Q: What does r²SCAN give for a neutral C interstitial in Ga5AlSn in P4/mmm (28-atom cell)?
A: The density of electronic states g(E) within roughly 0.4 eV on either side of the Fermi level is 0.394 states/eV per atom.